{"formula": "AlN (aluminium nitride)", "case": "interstitial As atom, charge -1", "xc": "DFT-r2SCAN", "d(As–N) to the closest N atom [Å]": 1.87, "d(As–Al) to the closest Al atom [Å]": 2.21, "As–Al distance to the 2nd nearest Al atom [Å]": 2.22, "interatomic distance r(As–Al) to the 3rd through 4th closest Al atoms [Å]": 2.46}